Calculated properties

According to HSE06+SOC, monoclinic InAsSe3 (C2/m) has a undoped carriers of each sign (600 K) of 2.3e+16 per cm³ and a undoped carriers of each sign (900 K) of 6.3e+17 per cm³. According to r2SCAN+SOC, tetragonal copper tungsten selenide (Cu2WSe4) (P-42m) (remark: The undoped crystal's own electrons and holes change the coefficient by 10 μV/K or more up to 10¹⁸ per cm³ at 900 K, and the second set's often at heavier doping and lower temperature too. Those values hang on the gap, and on giving electrons and holes the same relaxation time. r2SCAN usually makes a gap too narrow. HSE06 gives these bands a gap of 1.59 eV) has a undoped carriers of each sign (600 K) of 6.8e+15 per cm³ and a undoped carriers of each sign (900 K) of 4.2e+17 per cm³. At the r2SCAN+SOC level, stannite Cu2CdGeTe4 (remark: The undoped crystal's own electrons and holes change the coefficient by 10 μV/K or more up to 10¹⁹ per cm³ at 300 K, up to 10²⁰ at 600 K and up to 10²⁰ at 900 K, and the second set's often at heavier doping and lower temperature too. Those values, of which some even have their sign reversed, hang on the gap, and on giving electrons and holes the same relaxation time. r2SCAN usually makes a gap too narrow. HSE06 gives these bands a gap of 0.48 eV) shows a undoped carriers of each sign (300 K) of 4.8e+18 per cm³, a undoped carriers of each sign (600 K) of 1.7e+19 per cm³ and a undoped carriers of each sign (900 K) of 3.9e+19 per cm³. At the HSE06+SOC level, monoclinic BiAsSe3 (P2_1/m) shows a undoped carriers of each sign (600 K) of 9.9e+16 per cm³ and a undoped carriers of each sign (900 K) of 2.1e+18 per cm³. According to r2SCAN+SOC, matlockite-type bismuth oxyiodide has a undoped carriers of each sign (900 K) of 2e+16 per cm³. According to r2SCAN+SOC, 3R-calcium digermanide (R-3m) (remark: The undoped crystal's own electrons and holes change the coefficient by 10 μV/K or more up to 10²⁰ per cm³ at 300 K, up to 10²⁰ at 600 K and up to 10²⁰ at 900 K, and the second set's often at heavier doping and lower temperature too. Those values, of which some even have their sign reversed, hang on the overlap, and on giving electrons and holes the same relaxation time. r2SCAN can close a real gap) has a undoped carriers of each sign (300 K) of 4.5e+20 per cm³, a undoped carriers of each sign (600 K) of 4.7e+20 per cm³ and a undoped carriers of each sign (900 K) of 5.1e+20 per cm³. At the HSE06+SOC level, monoclinic yttrium copper scandium telluride YCu2ScTe4 (P2/m) shows a undoped carriers of each sign (300 K) of 3.8e+14 per cm³, a undoped carriers of each sign (600 K) of 1.5e+17 per cm³ and a undoped carriers of each sign (900 K) of 1.6e+18 per cm³. At the r2SCAN+SOC level, rhombohedral HgAsP (R3m) (remark: The undoped crystal's own electrons and holes change the coefficient by 10 μV/K or more up to 10¹⁸ per cm³ at 600 K and up to 10¹⁹ at 900 K, and the second set's often at heavier doping and lower temperature too. Those values, of which some even have their sign reversed, hang on the gap, and on giving electrons and holes the same relaxation time. r2SCAN usually makes a gap too narrow. HSE06 gives these bands a gap of 0.70 eV) shows a undoped carriers of each sign (300 K) of 1.1e+15 per cm³, a undoped carriers of each sign (600 K) of 5.2e+17 per cm³ and a undoped carriers of each sign (900 K) of 5.3e+18 per cm³. At the r2SCAN+SOC level, CaAl2Si2-type BaCd2As2 (remark: The undoped crystal's own electrons and holes change the coefficient by 10 μV/K or more up to 10¹⁹ per cm³ at 900 K, and the second set's often at heavier doping and lower temperature too. Those values hang on the gap, and on giving electrons and holes the same relaxation time. r2SCAN usually makes a gap too narrow. HSE06 gives these bands a gap of 0.88 eV) shows a undoped carriers of each sign (600 K) of 3.2e+16 per cm³ and a undoped carriers of each sign (900 K) of 6.1e+17 per cm³. At the HSE06+SOC level, orthorhombic intermetallic BaIrIn4 (Pmma) shows a undoped carriers of each sign (300 K) of 3e+21 per cm³, a undoped carriers of each sign (600 K) of 3e+21 per cm³ and a undoped carriers of each sign (900 K) of 3.1e+21 per cm³. According to r2SCAN+SOC, orthorhombic barium copper sulfide BaCu4S3 (Cmcm) (remark: The undoped crystal's own electrons and holes change the coefficient by 10 μV/K or more up to 10¹⁸ per cm³ at 300 K, up to 10¹⁹ at 600 K and up to 10²⁰ at 900 K, and the second set's often at heavier doping and lower temperature too. Those values, of which some even have their sign reversed, hang on the gap, and on giving electrons and holes the same relaxation time. r2SCAN usually makes a gap too narrow. HSE06 gives these bands a gap of 0.88 eV) has a undoped carriers of each sign (300 K) of 2.3e+17 per cm³, a undoped carriers of each sign (600 K) of 4.4e+18 per cm³ and a undoped carriers of each sign (900 K) of 1.6e+19 per cm³. At the HSE06+SOC level, monoclinic Zr2TiNi2Pd2As4 (Pm) shows a undoped carriers of each sign (300 K) of 1.9e+20 per cm³, a undoped carriers of each sign (600 K) of 2.6e+20 per cm³ and a undoped carriers of each sign (900 K) of 3.8e+20 per cm³.